First-principles data

| Crystal | Symmetry | Case | Theory | Result |
|---|---|---|---|---|
| MoMnO₄ | #65 | at a pressure of 5 GPa | rSCAN | DOS within ~0.2 eV of EF 0.380 states/eV per atom; DOS spin polarization near EF 6.82 %; largest single-site spin moment (m_max) 3.163 μB |
| TiH (titanium monohydride) | #131 | at a pressure of 10 GPa | SCAN | DOS within ~0.2 eV of EF 0.445 states/eV per atom; average vF 2.643 10⁵ m/s |
| PtNi₂Sn | #225 | - | revPBE | DOS within ~0.2 eV of EF 0.661 states/eV per atom; average vF 5.189 10⁵ m/s |
| Ca₂NbSnO₆ | #87 | at a pressure of 2.5 GPa | DFT (PBEsol) | DOS within ~0.2 eV of EF 0.650 states/eV per atom |